formula; space group; theory; result
BaCrOsO6; P312, trigonal; r2SCAN; "mean Bader basin volume (Ba) 25.4 Å³; mean Bader basin volume (Cr) 7.2 Å³; mean Bader basin volume (Os) 10.0 Å³; mean Bader basin volume (O) 14.6 Å³"
Ca8Mg2Ag; C2/m; r2SCAN; "mean Bader basin volume (Ca) 21.5 Å³; mean Bader basin volume (Mg) 74.8 Å³; mean Bader basin volume (Ag) 68.0 Å³"
NaBa4CuO4(CO3)2; I-42m; r2SCAN; "mean Bader basin volume (Na) 7.0 Å³; mean Bader basin volume (Ba) 23.6 Å³; mean Bader basin volume (Cu) 11.4 Å³; mean Bader basin volume (C) 2.9 Å³; mean Bader basin volume (O) 14.3 Å³"
CsCaAsO4; P21/m, monoclinic; r2SCAN; "mean Bader basin volume (Cs) 36.4 Å³; mean Bader basin volume (Ca) 12.5 Å³; mean Bader basin volume (As) 7.7 Å³; mean Bader basin volume (O) 17.7 Å³"
Y2AuZn5; Cmcm, orthorhombic; r2SCAN; "mean Bader basin volume (Y) 16.2 Å³; mean Bader basin volume (Au) 30.4 Å³; mean Bader basin volume (Zn) 17.5 Å³"
Cu2As2Se5; C2/m; r²SCAN+rVV10; "mean Bader basin volume (Cu) 13.2 Å³; mean Bader basin volume (As) 22.7 Å³; mean Bader basin volume (Se) 27.1 Å³"
Sc4FeIn3; P4/mmm, tetragonal; r2SCAN; "mean Bader basin volume (Sc) 13.0 Å³; mean Bader basin volume (Fe) 23.0 Å³; mean Bader basin volume (In) 30.7 Å³"
Lu5Ga3; P63/mcm, hexagonal; r2SCAN; "mean Bader basin volume (Lu) 18.9 Å³; mean Bader basin volume (Ga) 31.9 Å³"
Rb6MnI8; R-3, rhombohedral; r²SCAN+U+rVV10; "mean Bader basin volume (Rb) 29.6 Å³; mean Bader basin volume (Mn) 14.3 Å³; mean Bader basin volume (I) 54.5 Å³"
Sr3PdIn3Ge2; P-62m, hexagonal; r2SCAN; "mean Bader basin volume (Sr) 19.5 Å³; mean Bader basin volume (Pd) 26.4 Å³; mean Bader basin volume (In) 26.7 Å³; mean Bader basin volume (Ge) 32.6 Å³"
C7H11NO8Sr; P-1, triclinic; r²SCAN+rVV10; "mean Bader basin volume (Sr) 16.5 Å³; mean Bader basin volume (C) 8.1 Å³; mean Bader basin volume (O) 16.6 Å³; mean Bader basin volume (N) 13.8 Å³; mean Bader basin volume (H) 2.9 Å³"
Pd6Al; R-3m, rhombohedral; r2SCAN; "mean Bader basin volume (Pd) 16.1 Å³; mean Bader basin volume (Al) 6.9 Å³"
C8H7ClO2S; P21/c, monoclinic; r²SCAN+rVV10; "mean Bader basin volume (C) 9.7 Å³; mean Bader basin volume (H) 5.2 Å³; mean Bader basin volume (O) 16.2 Å³; mean Bader basin volume (S) 25.0 Å³; mean Bader basin volume (Cl) 29.2 Å³"
FePtInO6; P42nm, tetragonal; r²SCAN+U; "mean Bader basin volume (Fe) 7.7 Å³; mean Bader basin volume (Pt) 11.4 Å³; mean Bader basin volume (In) 11.3 Å³; mean Bader basin volume (O) 12.1 Å³"
LaPd2Si; Pnma, orthorhombic; r2SCAN; "mean Bader basin volume (La) 20.6 Å³; mean Bader basin volume (Pd) 20.1 Å³; mean Bader basin volume (Si) 16.0 Å³"
Co6GeB2; Immm; r2SCAN; "mean Bader basin volume (Co) 10.1 Å³; mean Bader basin volume (Ge) 11.9 Å³; mean Bader basin volume (B) 7.1 Å³"
NaMgIn2Br5; Cmc21; r²SCAN+rVV10; "mean Bader basin volume (Na) 9.9 Å³; mean Bader basin volume (Mg) 6.2 Å³; mean Bader basin volume (In) 31.0 Å³; mean Bader basin volume (Br) 38.7 Å³"
BaB2S3O13; Pnma, orthorhombic; r2SCAN; "mean Bader basin volume (Ba) 23.2 Å³; mean Bader basin volume (B) 1.2 Å³; mean Bader basin volume (S) 3.5 Å³; mean Bader basin volume (O) 15.4 Å³"
Y2FeNi9; Cmmm, orthorhombic; r2SCAN; "mean Bader basin volume (Y) 14.1 Å³; mean Bader basin volume (Fe) 12.9 Å³; mean Bader basin volume (Ni) 13.3 Å³"
Ca2Zn3Sn; Fmmm, orthorhombic; r2SCAN; "mean Bader basin volume (Ca) 14.5 Å³; mean Bader basin volume (Zn) 23.6 Å³; mean Bader basin volume (Sn) 35.4 Å³"
Ca3O2(SO4); Cmc21, orthorhombic; r2SCAN; "mean Bader basin volume (Ca) 13.2 Å³; mean Bader basin volume (S) 3.6 Å³; mean Bader basin volume (O) 17.1 Å³"
LaYPd4; Cmcm; r2SCAN; "mean Bader basin volume (La) 19.2 Å³; mean Bader basin volume (Y) 16.5 Å³; mean Bader basin volume (Pd) 21.5 Å³"
La5Ru3Al2; I213; r2SCAN; "mean Bader basin volume (La) 24.4 Å³; mean Bader basin volume (Ru) 31.0 Å³; mean Bader basin volume (Al) 15.7 Å³"
ScHfGa6; P4/mmm, tetragonal; r2SCAN; "mean Bader basin volume (Sc) 11.1 Å³; mean Bader basin volume (Hf) 15.0 Å³; mean Bader basin volume (Ga) 18.1 Å³"